Calculated properties

tetragonal Ca₂Ni₄InSi₃ (#115); r²SCAN; electric field gradient Vzz at Ca: 1.20 ×10²¹ V/m²; quadrupole asymmetry parameter for calcium: 0.28; absolute value of the nuclear quadrupole coupling constant of calcium: 1.18 MHz; Ca NQR frequency ν_NQR (highest line): 0.252 MHz; electric field gradient Vzz at In: -6.46 ×10²¹ V/m²; quadrupole asymmetry parameter for indium: 0.00
tetragonal Cr₃NiRh₄ (#139); r²SCAN; worst-axis ρ0λ: 26.3 ×10⁻¹⁶ Ω m²
tetragonal Cs₂PbCrBr₆ (#139); r2SCAN+U+rVV10; average net Bader charge per Cs atom: 0.87 e; average net Bader charge per Pb atom: 1.20 e; average net Bader charge per Cr atom: 1.30 e; average net Bader charge per Br atom: -0.71 e
monoclinic Ca₂SnIrO₆ (#14); r²SCAN; number of 5s electrons per tin atom in filled states: 0.6; centre of gravity of the occupied Sn 5s states with respect to the top of the valence band: -8.06 eV; number of 5p electrons per tin atom in filled states: 0.9; centre of gravity of the occupied Sn 5p states with respect to the top of the valence band: -5.62 eV; number of 5d electrons per iridium atom in filled states: 6.7; centre of gravity of the occupied Ir 5d states with respect to the top of the valence band: -3.30 eV
Sc4Pt3Cu (R-3m); r²SCAN; Sc 3d partial density of states at the Fermi level per eV per Sc atom: 0.51; Pt 5d partial density of states at the Fermi level per eV per Pt atom: 0.24; Cu 3d partial density of states at the Fermi level per eV per Cu atom: 0.077
TcAlSi (P4/nmm); r2SCAN shifted to the HSE06 gap; refractive index for 589 nm light polarised normal to the c axis: 4.44; refractive index nc at 589 nm: 4.79
hexagonal Cu₄AuZn (#191); r²SCAN; calculated Eg (with SOC): 0.00 eV
hexagonal Ca₂Pt (#189); r²SCAN (remark: metallic, and in good metals electrons carry most of the heat); K/μ: 2.45; longitudinal sound velocity vL: 3.65 km s⁻¹; S-wave velocity VS: 1.88 km s⁻¹; average sound velocity: 2.10 km s⁻¹; T_Debye: 212 K; minimum lattice thermal conductivity κ_min: 0.47 W/m·K
cubic Ni₈RhTe₈ (#225); r²SCAN; V/N: 20.5 A^3/atom
hexagonal Ti₂IrPdGa₂ (#187); r²SCAN; plasma frequency ωp: 3.36 eV; Fermi velocity vF (rms): 3.00 ×10⁵ m/s; product of resistivity and mean free path: 15.1 ×10⁻¹⁶ Ω m²; lowest free-carrier plasma energy: 3.09 eV; max. plasma freq.: 3.84 eV; ρλ product along the best axis: 11.3 ×10⁻¹⁶ Ω m²
tetragonal La₂CoPt₃As₄ (#115); r²SCAN; number of 5d electrons per platinum atom in filled states: 8.8; platinum 5d band centre (filled states only, Fermi level at zero): -4.13 eV; number of 4s electrons per arsenic atom in filled states: 1.6; arsenic 4s band centre (filled states only, Fermi level at zero): -11.84 eV; number of 4p electrons per arsenic atom in filled states: 3.5; arsenic 4p band centre (filled states only, Fermi level at zero): -4.44 eV
monoclinic Th₂O(AsO₃)(AsO₄) (#8); r²SCAN; minimum arsenic–oxygen bond distance d_min: 1.67 Å; minimum thorium–oxygen bond distance d_min: 2.12 Å
Mn2CoGe (P4/mmm); r²SCAN (remark: metallic, and in good metals electrons carry most of the heat); K/μ: 2.05; longitudinal sound velocity vL: 5.39 km s⁻¹; S-wave velocity VS: 2.93 km s⁻¹; average sound velocity: 3.27 km s⁻¹; T_Debye: 410 K; minimum lattice thermal conductivity κ_min: 1.1 W/m·K
tetragonal La₅SiTe₄ (#87); r2SCAN+rVV10; elastic constant C16: 22.1 GPa
Y4Bi3 (I-43d); r2SCAN+rVV10; m(Y): 0.37 μ_B; m(Bi): -0.05 μ_B
monoclinic La₃IrNSe (#11); r2SCAN+rVV10; worst-axis ρ0λ: 53.3 ×10⁻¹⁶ Ω m²